Simulation summary

crystal, space group, theory, remark, V/N [A^3/atom]
AgCu2AsO4, I-42m, HISS, doubtful: it relaxed to a cell whose proportions differ from the given one's by over 8%, 12.8